DFT results

[SCAN+rVV10] Cs2Sr2AsSb (P4mm): m_e* = 0.25 m0
[HLE17] C2H6Hg (P21/c), at 2 GPa: m_e* = 0.87 m0